Compound	System	Theory	Remark	Result
second transition state in the aqueous cleavage of the Si-O bond of Si(OH)F2-OSiH3 (a cluster model of SiO2) by water (helped by NH4⁺)	3 further explicit waters, etchant at 1 mol/L, associative path; at this point: H transfer	B3LYP-D4/C-PCM	-	Si(central)–O(leaving) bond length 1.654 Å; magnitude of the unstable-mode frequency 386 cm-1
wurtzite-structure GaN containing 16.7 at.% calcium and 16.7 at.% hafnium relative to total cations	fully relaxed, single Ga32Ca8Hf8N48 SQS	r2SCAN+rVV10	-	Q_Bader(Ga), mean 1.63 e; Q_Bader(Ca), mean 1.45 e; Q_Bader(Hf), mean 2.31 e; Q_Bader(N), mean -1.71 e
gas-phase dissociative ionization e⁻ + SnCl3(NEtMe) → SnCl3 + NEtMe⁺ (rearranged) + 2 e⁻	-	r2SCAN-D4//ωB97X-D3(BJ)	not checked against measurements	thermochemical threshold at 0 K 7.55 eV
Hf2Si2O5N2 in the amorphous state	reaction Hf-N + NH3 → Hf-NH2 + H-N of one molecule with one Hf-N bond, for cleavage of one representative 2 Å bond between the attacked Hf, bound to 5 O and 1 N, and the leaving N, bridging 2 Si and 1 Hf at 100° and 139° to the bond	transition-state theory on r2SCAN+rVV10	not checked against measurements; a learned potential made the glass; other bonds change too; includes the molecule's move from another atom, where it may react more easily; the attacked bond doesn't fully break; a higher saddle may lie on the way; no tunnelling or back reaction	log₁₀(k_0/s⁻¹) at 25 °C, with the zero-point term absorbed into the prefactor k_0 14.8; log₁₀(k_0/s⁻¹) at 400 °C, with the zero-point term absorbed into the prefactor k_0 13.7; log₁₀(k_0/s⁻¹) at 900 °C, with the zero-point term absorbed into the prefactor k_0 13.4
hydroxylated (-111) surface of monoclinic HfO2 with 2.3 terminal and 2.3 bridging OH groups per nm²	Hf atom (in Br2HHfO; bonded to O and 2 Br, and to 3 O of the surface) of the adsorbed product of the step O-HfBr3* + H2O → O-HfBr2(OH)* + HBr (earlier: HfBr4 binds at O-H and loses Br as HBr), θ = 0.76 nm⁻²	HSE06 ΔSCF on r2SCAN+rVV10 geometries	its lab check passed, but had no case like this; the product may have lower forms; less sure for a transition metal in a compound	XPS chemical shift of Hf 4f7/2 from the substrate component 0.50 eV
dissociation of adsorbed SiHOH into adsorbed SiOH and adsorbed H on the Ru/Si-terminated (110) surface of CsCl-type RuSi	-	RPBE//rev-vdW-DF2	-	forward activation barrier from the adsorbed reactant 0.62 eV
clean Si-Co-Si trilayer-terminated CoSi2(111)	surface Co atom (bonded to 7 Si, and to Si of the adsorbate; 0.5 Å below the adsorbate-free surface's top heavy atom; one of 2 alike) beside reacted trisilylamine (split into H7NSi3 (on Co and Si), H (on Co) and H (on Co and Si)), θ = 0.91 nm⁻²	r2SCAN ΔSCF on r2SCAN+rVV10 geometries	its lab check passed, but had no case like this; other products may be lower	XPS chemical shift of Co 2p3/2 from the substrate component 0.33 eV; Co 2p3/2 CLS in the initial-state approximation, relative to the substrate peak 0.35 eV; final-state term of ΔE_B(Co 2p3/2) relative to the substrate peak -0.02 eV
gas-phase oxygen transfer Ir(C2H4)Cp + N2O → IrO(C2H4)Cp + N2	-	PBE0-D3(BJ)//ωB97X-D3(BJ)	the same calculation in ωB97M-V missed its lab check on activation energies; spin-contaminated	activation enthalpy at 298 K relative to the separated reactants on the singlet surface 29.2 kJ mol⁻¹
otherwise clean Ge(001)-2×1, strained by −1.5% in its plane	reaction H* + H* → H2(g) (recombinative desorption) at neighbouring atoms of two dimers in one row (Ge-H and Ge-H), 2.48 nm² cell	HSE06-D3(BJ)//r2SCAN+rVV10	not checked against measurements	net reaction energy to the desorbed, separated products 0.93 eV; reaction energy to the adsorbed products, before desorption 0.83 eV; desorption energy E_des (gaseous product) 0.10 eV
amorphous InGaZnO4 (cooled at 3 K/ps)	nearest metal to an H on metal at an O vacancy holding one H (charge +1)	HSE06 on r2SCAN geometries	such values missed their lab check, which had only other elements; a learned potential made the glass; some sites include a lasting rearrangement of the glass	mean absolute nuclear quadrupole coupling constant C_Q of indium-115 across 5 sites where that atom is indium 236 MHz; min. absolute ¹¹⁵In QCC (C_Q, 5 In sites) 174 MHz; maximum magnitude of the ¹¹⁵In quadrupolar coupling constant C_Q over 5 In sites 364 MHz; SD (1σ) of abs(C_Q) for ¹¹⁵In over 5 In sites 75 MHz
aqueous half-reaction [PtCl(OH)3(H2O)2] + 2 H⁺ + 2 e⁻ ⇌ [PtCl(OH)(H2O)2] + 2 H2O	-	LC-ωPBE-D3(BJ)/SMD//B3LYP-D4 with no outer waters	the same calculation in ωB97M-V/SMD missed its lab check; the method's mean absolute error on like measurements is 0.44 V	E° vs SHE 1.14 V
the reaction W(CO)6* + O* → W(CO)5* + CO2* on W(110)	-	optB88-vdW//rev-vdW-DF2	this method puts whole depositions too far uphill	energy change of the surface reaction, each species adsorbed on its own -3.72 eV